crystal	symmetry	functional	result
trigonal O9RuSr3Ti2	P-3m1	GGA-PBEsol	elastic stiffness c13 125.0 GPa; elastic stiffness c33 319.0 GPa; elastic stiffness c44 114.7 GPa; largest single-site spin moment (m_max) 1.014 Bohr magnetons; Poisson's ratio (Hill) 0.263; isotropic aggregate V_P 7.656 km s⁻¹
rhombohedral BiLi2NbO6	R-3	GGA-PBE	elastic stiffness c13 83.99 GPa; elastic stiffness c33 191.0 GPa; elastic stiffness c44 86.12 GPa; Poisson's ratio (Hill) 0.241; isotropic aggregate V_P 6.069 km s⁻¹; transverse sound velocity v_t of the polycrystalline aggregate 3.545 km s⁻¹
Sc4InN5	R-3m	BLYP	elastic stiffness c13 78.16 GPa; elastic stiffness c33 371.4 GPa; elastic stiffness c44 101.2 GPa; Poisson's ratio (Hill) 0.224
trigonal N2SiZn	P3m1	GGA-PBE	elastic stiffness c13 76.89 GPa; elastic stiffness c33 367.6 GPa; elastic stiffness c44 72.30 GPa
tetragonal AlGaN4Sc2	P4/mmm	GGA-PBEsol	elastic stiffness c13 133.3 GPa; elastic stiffness c33 381.6 GPa; elastic stiffness c44 175.8 GPa; Poisson's ratio (Hill) 0.207; isotropic aggregate V_P 9.372 km s⁻¹; transverse sound velocity v_t of the polycrystalline aggregate 5.697 km s⁻¹
trigonal AuCuSn2	P-3m1	GGA-PBEsol	elastic stiffness c13 63.57 GPa; elastic stiffness c33 173.2 GPa; elastic stiffness c44 43.57 GPa
trigonal C2HfSi	P3m1	GGA-PBEsol	elastic stiffness c13 133.3 GPa; elastic stiffness c33 237.8 GPa; elastic stiffness c44 45.29 GPa; Poisson's ratio (Hill) 0.338; isotropic aggregate V_P 5.887 km s⁻¹; transverse sound velocity v_t of the polycrystalline aggregate 2.912 km s⁻¹
rhombohedral GaInSSe	R3m	LDA	elastic stiffness c13 14.51 GPa; elastic stiffness c33 36.57 GPa; elastic stiffness c44 12.37 GPa; Poisson's ratio (Hill) 0.250
tetragonal AlAs3In4P2	I-4m2	GGA-PBEsol	elastic stiffness c13 49.43 GPa; elastic stiffness c33 89.55 GPa; elastic stiffness c44 40.92 GPa
Sn2GeSi	P3m1	GGA-PBEsol	elastic stiffness c13 33.94 GPa; elastic stiffness c33 112.5 GPa; elastic stiffness c44 22.85 GPa; Poisson's ratio (Hill) 0.319; theoretical Vickers hardness (H_v, empirical model) 3.285 GPa; isotropic aggregate V_P 4.009 km s⁻¹
tetragonal MoO10TiV2	P4mm	GGA-PBE	elastic stiffness c13 29.69 GPa; elastic stiffness c33 22.39 GPa; elastic stiffness c44 19.95 GPa; Poisson's ratio (Hill) 0.244
trigonal MoN2Ti	P-3m1	GGA-PBEsol	elastic stiffness c13 183.2 GPa; elastic stiffness c33 799.5 GPa; elastic stiffness c44 271.5 GPa
ScInGaN3	P3m1	GGA-PBEsol	elastic stiffness c13 101.0 GPa; elastic stiffness c33 397.8 GPa; elastic stiffness c44 95.14 GPa; Poisson's ratio (Hill) 0.278; isotropic aggregate V_P 7.125 km s⁻¹; transverse sound velocity v_t of the polycrystalline aggregate 3.952 km s⁻¹
TaNbCP	P-6m2	GGA-PBEsol	elastic stiffness c13 60.09 GPa; elastic stiffness c33 536.3 GPa; elastic stiffness c44 65.39 GPa; Poisson's ratio (Hill) 0.381
trigonal N2NbV	P3m1	GGA-PBEsol	elastic stiffness c13 209.4 GPa; elastic stiffness c33 497.6 GPa; elastic stiffness c44 31.96 GPa
rhombohedral ClHK2	R-3m	GGA-PBE	elastic stiffness c13 9.53 GPa; elastic stiffness c33 26.35 GPa; elastic stiffness c44 10.90 GPa; Poisson's ratio (Hill) 0.247; isotropic aggregate V_P 3.948 km s⁻¹; transverse sound velocity v_t of the polycrystalline aggregate 2.287 km s⁻¹